Calculated properties

With HSE, we obtain for a Si dangling bond (backed by three O) near the interface of SiO2 on Si(001) (model 3) (3.6 Å into the amorphous SiO2 from interface 2) (remark: one site in one model; one charge is only metastable; this method missed its lab check) an energy of the 0/-1 charge transition level above the valence-band maximum of silicon of 1.86 eV.